| formula | space group | functional | remark | result |
|---|---|---|---|---|
| Sc₆Te₃SeS₂ | No. 12 | DFT-r2SCAN | - | density of states at the Fermi level with spin-orbit coupling 0.39 per eV per atom |
| Ho₂PbS₄ | No. 62 | DFT-r2SCAN | - | average Pb Bader charge 1.16 e; average Ho Bader charge 1.98 e; average S Bader charge -1.28 e |
| OsNiRb₂O₆ | No. 164 | r2SCAN+U | - | shortest Os–O bond length 1.86 angstrom; shortest Ni–O bond length 2.04 angstrom; shortest Rb–O bond length 3.05 angstrom |
| Sr3CaSn16 | Imm2 | DFT-r2SCAN | - | bulk resistivity times mean free path along the axis where the product is largest 19.9 ×10⁻¹⁶ Ω m² |
| ZnCu₃Nb₂ | No. 194 | DFT-r2SCAN | metallic, and in good metals electrons carry most of the heat | bulk-to-shear modulus ratio 2.19; longitudinal sound velocity 5.63 km/s; sound velocity v_T (shear mode) 3.00 km/s; mean acoustic wave velocity 3.35 km/s; Debye temperature (Θ_D) 415 K; amorphous limit of the lattice thermal conductivity 1.1 W m⁻¹ K⁻¹ |
| CoFe₃Sc₂ | No. 194 | DFT-r2SCAN | - | 3d orbital population per Sc atom (occupied states) 2.0; occupied Sc 3d band center relative to the Fermi level -1.72 eV; 3d orbital population per Fe atom (occupied states) 6.8; occupied Fe 3d band center relative to the Fermi level -2.45 eV; 3d orbital population per Co atom (occupied states) 7.8; occupied Co 3d band center relative to the Fermi level -2.42 eV |
| Cr₅W | No. 65 | DFT-r2SCAN | - | m(W) -0.75 μ_B |
| Cu₆Sr₃P₅ | No. 59 | DFT-r2SCAN | - | average Sr Bader charge 1.39 e; average Cu Bader charge 0.15 e; average P Bader charge -1.02 e |
| Cu₄MgP₂ | No. 166 | DFT-r2SCAN | - | volume 14 Å^3/atom |
| MnSrBr₄ | No. 66 | r2SCAN+U+rVV10 | - | effective mass of electrons along the crystallographic c axis 0.66 mₑ; electron effective mass along a 18 mₑ |
| ZrIn2Sb | P4mm | DFT-r2SCAN | - | ω_p 4.46 eV; Fermi velocity v_F (rms) 6.70 ×10⁵ m/s; figure of merit ρ_0λ 18.0 ×10⁻¹⁶ Ω m²; ω_p,min 4.28 eV; maximum plasma energy ħω_p 4.79 eV; product of bulk resistivity and mean free path (ρ_0λ) along the optimal axis 17.3 ×10⁻¹⁶ Ω m² |
| Al₂Rb₄S₅ | No. 33 | r2SCAN+rVV10 shifted to the HSE06 gap | - | refractive index extrapolated to infinite wavelength 1.89; electronic contribution to the dielectric constant 3.59; n at 589 nm 1.94; birefringence Δn at long wavelengths 0.025; birefringence (λ = 589 nm) 0.029; Abbe no. 25 |
| Ag5AuF8 | I-4 | DFT-r2SCAN | - | B_0 48 GPa |
| NaTe₃ | No. 165 | r2SCAN+rVV10 | - | volume 32 Å^3/atom |
| AlGaAsP | No. 160 | DFT-r2SCAN | - | energy separation between the two highest valence bands 0.00 eV |
| SnIn₃Sr | No. 63 | DFT-r2SCAN | - | shortest In–Sn bond length 2.81 angstrom; nearest-neighbour In–In distance 2.94 angstrom; shortest Sr–In bond length 3.79 angstrom |